formula	space group	case	method	remark	result
Ba$_2$Pt$_2$Al	R-3m	(11-20)-oriented surface, 6.5 Å film	GGA-PBEsol	doubtful	density of states N(E) averaged over approximately E$_F$ ± 0.2 eV 0.622 states/eV per atom
NiCu$_{15}$	P-6m2	neutral interstitial H atom (H$_{\mathrm{i}}$), 48-atom cell, Cu-rich	PET-OMAD-S (machine-learned potential)	-	energy of formation 0.02 eV
Fe$_2$CoPt$_3$	P2/m	-	HISS	-	density of states N(E) averaged over approximately E$_F$ ± 0.2 eV 0.290 states/eV per atom; spin polarization around the Fermi energy -30.83 %; largest local spin magnetic moment μ$_{spin}$ 3.507 μB
ordered Cd$_{0.5}$Zn$_{0.5}$I$_2$	P-4m2	substitutional Ga impurity at the Zn site (Ga$_{\mathrm{Zn}}$), 1 in 4	r²SCAN+D3(BJ)	doubtful: the moment doesn't fit the electron count, so bands are partly filled on this k-mesh	total magnetic moment per cell 0.778 μB; largest local spin magnetic moment μ$_{spin}$ 0.229 μB
Cr$_2$GaC MAX phase	-	substitutional Na impurity at the Cr site (Na$_{\mathrm{Cr}}$), 1 in 16	r²SCAN	doubtful	a 2.921 Å; length of lattice vector c 12.69 Å; average bond length at the dopant site (3 nearest neighbors) 2.271 Å; ΔV/V (per-atom volumes) 7.689 %
BaCoGa$_4$	Pmma	substitutional Ni impurity at the Co site (Ni$_{\mathrm{Co}}$), 1 in 4	r²SCAN	-	energy of substitution -0.52 eV
Nb4Mn5Al	P4/mmm	-	GGA-PBEsol	-	mean atomic volume 13.6 Å³ per atom
FePt$_2$Au	R-3m	(11-20)-oriented surface, 4.1 Å film	r²SCAN+rVV10	-	net magnetization 1.10 μ_B/atom
CaAg2Sn	Pmmn	-	r²SCAN	doubtful: it relaxed to a cell whose proportions differ from the given one's by over 8%; without LO-TO splitting	highest optical phonon frequency at Γ 181 cm-1
PbTe2	Pa-3	(001) surface, 7.6 Å film	HSEsol	-	ionization potential 4.76 eV
ordered BaS$_{0.2}$Se$_{0.8}$	Immm	(100)-oriented surface, 6.9 Å film	HSE	-	ionization potential 3.99 eV
Ga$_4$Al$_2$PBi$_3$Sb$_2$	P1	-	DFT-LDA	doubtful: it includes the strain energy of another functional's geometry	ΔE$_{mix}$ vs. R3 Ga$_4$Al$_2$PSb$_5$ and R3 Ga$_4$Al$_2$PBi$_5$ -3.076 meV atom⁻¹
PdSn	P6$_3$/mmc	(10-10)-oriented surface, 3.5 Å film	N12	-	vacuum work function 4.14 eV
Zr6C3N	C2	-	GGA-PBEsol	-	density of states N(E) averaged over approximately E$_F$ ± 0.4 eV 0.470 states/eV per atom; isotropic shear modulus μ (Hill approximation) 115.2 GPa; Young's modulus (Voigt–Reuss–Hill average) 283.1 GPa; maximum phonon frequency at Γ (simulation cell) 577.9 cm-1; ΔE$_{mix}$ vs. Immm Zr$_3$N$_2$ and Immm Zr$_3$C$_2$ -14.01 meV atom⁻¹; Poisson's ratio (Hill) 0.228
Ga$_{14}$Se$_7$BiTe$_{13}$	P1	-	GGA-PBEsol	doubtful	largest local spin magnetic moment μ$_{spin}$ 0.019 μB
LaRhPdP$_2$	P4/nmm	(100)-oriented surface, 6.3 Å film	rVV10	doubtful: it includes the strain energy of another functional's geometry	surface formation energy 1.30 J/m2
ZnCd5S5Se	P2	-	PET-OMAD-S (machine-learned potential)	-	mean atomic volume 24.2 Å³ per atom
A15 Mo$_3$Ge	-	substitutional Y impurity at the Mo site (Y$_{\mathrm{Mo}}$), 1 in 24	HISS	-	density of states N(E) averaged over approximately E$_F$ ± 0.4 eV 0.377 states/eV per atom
InAlS$_3$	-	substitutional P impurity at the S site (P$_{\mathrm{S}}$) (site 1 of 3) in a sheet, 1 in 24	r²SCAN	doubtful	EA 5.46 eV
FeCu2Al2In2	F222	-	vdW-DF-cx	-	density of states N(E) averaged over approximately E$_F$ ± 0.4 eV 0.560 states/eV per atom; spin polarization around the Fermi energy -50.27 %; largest local spin magnetic moment μ$_{spin}$ 1.411 μB
Mn$_3$Pt$_{12}$Sn	P4/mmm	neutral vacant Pt site (Va$_{\mathrm{Pt}}$) (site 1 of 5), 32-atom cell	GGA-PBEsol	-	density of states N(E) averaged over approximately E$_F$ ± 0.4 eV 0.800 states/eV per atom; spin polarization around the Fermi energy 28.44 %; total magnetic moment per cell 24.77 μB; largest local spin magnetic moment μ$_{spin}$ 3.826 μB
K$_4$AgAu$_3$C$_8$	Fmmm	-	HSE	-	density 3.784 g/cm³; ⟨d$_{NN}$⟩ 1.932 Å; a 10.32 Å; b lattice parameter 10.42 Å; length of lattice vector c 15.52 Å; avg. distance from Ag to its 2 NNs 2.008 Å
RbPS3	Immm	neutral S-on-P antisite, 40-atom cell	DD-r²SCANH	doubtful	theoretical widest band gap in the vicinity of the Fermi level 2.503 eV
La$_2$CoZnBi	P4/mmm	-	GGA-PBEsol	-	a 5.173 Å; length of lattice vector c 4.666 Å
Bi$_2$Sb$_4$Se$_3$Te$_6$	Cm	2D sheet, 1 layer	r²SCAN+D3(BJ)	-	⟨d$_{NN}$⟩ 2.989 Å; thickness excluding van der Waals radii 7.158 Å; a 4.218 Å; b lattice parameter 21.95 Å
Ti2VSe6	C2/m	sheet, 1 layer	HISS	-	theoretical energy band gap 0.00 eV
RuSe$_2$	C2/m	-	HSE06+D3	-	average spacing between neighboring layers 5.975 Å
Fe$_4$Co$_3$Ni	R-3m	neutral vacant Co site (Va$_{\mathrm{Co}}$) (site 2 of 2), 32-atom cell	GGA-PBEsol	-	density of states N(E) averaged over approximately E$_F$ ± 0.4 eV 0.939 states/eV per atom; spin polarization around the Fermi energy -66.15 %; total magnetic moment per cell 65.29 μB; largest local spin magnetic moment μ$_{spin}$ 2.777 μB
Fe$_2$Pd$_8$Sb	C2/m	-	PET-OMat-S (machine-learned potential)	-	formation enthalpy -0.20 eV per atom
MgYAu$_2$	P6$_3$/mmc	substitutional Mn impurity at the Mg site (Mn$_{\mathrm{Mg}}$), 1 in 8	HSE	-	density of states N(E) averaged over approximately E$_F$ ± 0.4 eV 0.452 states/eV per atom; spin polarization around the Fermi energy 0.58 %; total magnetic moment per cell 4.134 μB; largest local spin magnetic moment μ$_{spin}$ 4.586 μB
TiRuRhAl	F-43m	(110)-oriented surface, 10.6 Å film	r²SCAN	-	surface formation energy 2.67 J/m2
ScInAl2N4	P3m1	neutral In vacancy, 32-atom cell	HSEsol	doubtful	theoretical widest band gap in the vicinity of the Fermi level 0.724 eV